Computed values

We ran r2SCAN+rVV10 on rhombohedral Ba6N2Te3 (R-3c) and found that its bulk modulus is 36 GPa. When Rb2KVS4 (Pmmn) is calculated with r2SCAN+rVV10, the formation energy is -1.3 eV/atom. We ran r²SCAN on Ba2PdAg2 (C2/m) and found that its mean Bader basin volume (Ba) is 30.3 Å³, its mean Bader basin volume (Pd) is 30.1 Å³ and its mean Bader basin volume (Ag) is 32.4 Å³. We ran r²SCAN on tetragonal YPt6Zn (P4/mmm) and found that its states at Fermi level with spin-orbit coupling is 0.79 per eV per atom and its cohesive energy with spin-orbit coupling is 5.23 eV/atom.